Within GFN1-xTB (tight binding), 2H-AlP (-2.4% biaxial strain in the (11-20) plane) is found to have a lowest optical phonon at the zone centre (negative if imaginary) of 87.07 cm⁻¹.
Na2H4NiSe2O10 (P-1) (-2% biaxial strain in the (100) plane) was studied in PBE, where its volume equals 10.9 Å³/atom.